Calculated properties

elemental silicon, $\mathrm{Bi_{Si}}$–$\mathrm{Bi_{Si}}$, net spin 1 μB at charge +1 and 0 μB at charge 0 by HISS (remark: one charge is never the lowest (negative U); it has rearranged away from the named sites; the pair isn't bound at some charges; from an extrapolated curve; such values missed their lab check) => E$_{rel}$ (q = 0, from the q = +1 geometry) 0.36 eV
bixbyite diindium trioxide (Ia$\bar{3}$), $\mathrm{V_{O}}$–$\mathrm{N_{O}}$, net spin 1 μB at charge +2 and 0 μB at charge +1, in a metastable form at charge +1 by HSE06 (remark: one charge is never the lowest (negative U); such values missed their lab check) => E$_{rel}$ (q = +2, from the q = +1 geometry) 0.96 eV, Huang–Rhys factor in charge state +2, starting from the geometry of charge state +1 34, accepting-mode phonon energy ħΩ for charge state +2, along the +2/+1 configuration coordinate 24 meV, E$_{rel}$ (q = +1, from the q = +2 geometry) 1.03 eV, Huang–Rhys factor in charge state +1, starting from the geometry of charge state +2 29, accepting-mode phonon energy ħΩ for charge state +1, along the +2/+1 configuration coordinate 32 meV
beta-gallium sesquioxide (C2/m), $\mathrm{Se_{O}}$, on the O site with 4 Ga neighbours at a mean 2.01 Å, net spin 0 μB at charge +6 and 1 μB at charge +5 by DD-r2SCAN (remark: it has rearranged away from the named sites; one charge is never the lowest (negative U); an unsure charge correction; from an extrapolated curve; such values missed their lab check) => E$_{rel}$ (q = +5, from the q = +6 geometry) 2.27 eV, Huang–Rhys factor in charge state +5, starting from the geometry of charge state +6 65
4H-carborundum, $\mathrm{O_{i}}$–$\mathrm{Si_{C}}$, on the quasi-cubic site of C, net spin 1 μB at charge +1 and 0 μB at charge 0 by DD-r2SCAN (remark: one charge is never the lowest (negative U); such values missed their lab check) => E$_{rel}$ (q = +1, from the q = 0 geometry) 0.69 eV, Huang–Rhys factor in charge state +1, starting from the geometry of charge state 0 19, accepting-mode phonon energy ħΩ for charge state +1, along the +1/0 configuration coordinate 34 meV, E$_{rel}$ (q = 0, from the q = +1 geometry) 0.91 eV, Huang–Rhys factor in charge state 0, starting from the geometry of charge state +1 20, accepting-mode phonon energy ħΩ for charge state 0, along the +1/0 configuration coordinate 43 meV
alpha-quartz silicon(IV) oxide (P3$_2$21), $\mathrm{P_{Si}}$–$\mathrm{C_{O}}$, net spin 1 μB at charge 0 and 0 μB at charge -1 by HISS (remark: such values missed their lab check) => E$_{rel}$ (q = 0, from the q = -1 geometry) 1.28 eV, Huang–Rhys factor in charge state 0, starting from the geometry of charge state -1 23, accepting-mode phonon energy ħΩ for charge state 0, along the 0/-1 configuration coordinate 47 meV, E$_{rel}$ (q = -1, from the q = 0 geometry) 1.28 eV, Huang–Rhys factor in charge state -1, starting from the geometry of charge state 0 22, accepting-mode phonon energy ħΩ for charge state -1, along the 0/-1 configuration coordinate 49 meV
cubic boron nitride, $\mathrm{V_{B}}$, net spin 2 μB at charge +1 and 3 μB at charge 0, in a metastable form at charge +1 by r2SCAN (remark: may be a broken-symmetry spin state; one charge would lose its carrier to a band; such values missed their lab check) => E$_{rel}$ (q = +1, from the q = 0 geometry) 0.23 eV, Huang–Rhys factor in charge state +1, starting from the geometry of charge state 0 1.9, accepting-mode phonon energy ħΩ for charge state +1, along the +1/0 configuration coordinate 86 meV, E$_{rel}$ (q = 0, from the q = +1 geometry) 0.24 eV, Huang–Rhys factor in charge state 0, starting from the geometry of charge state +1 1.9, accepting-mode phonon energy ħΩ for charge state 0, along the +1/0 configuration coordinate 92 meV
monoclinic zirconium(IV) oxide (P2$_1$/c), $\mathrm{Tc_{Zr}}$, net spin 2 μB at charge -3 and 1 μB at charge -4, in a metastable form at charge -3 by r2SCAN (remark: one charge is never the lowest (negative U); such values missed their lab check) => E$_{rel}$ (q = -3, from the q = -4 geometry) 1.36 eV
rutile germanium(IV) oxide (P4$_2$/mnm), $\mathrm{Mo_{Ge}}$, net spin 2 μB at charge 0 and 3 μB at charge -1 by HSE06 (remark: such values missed their lab check) => E$_{rel}$ (q = 0, from the q = -1 geometry) 0.87 eV, Huang–Rhys factor in charge state 0, starting from the geometry of charge state -1 10, accepting-mode phonon energy ħΩ for charge state 0, along the 0/-1 configuration coordinate 80 meV, E$_{rel}$ (q = -1, from the q = 0 geometry) 0.87 eV, Huang–Rhys factor in charge state -1, starting from the geometry of charge state 0 10, accepting-mode phonon energy ħΩ for charge state -1, along the 0/-1 configuration coordinate 79 meV